Calculations on Zn₅Si in P6̄2m with SOGGA11 yield an enthalpy of formation of 0.15 eV atom⁻¹.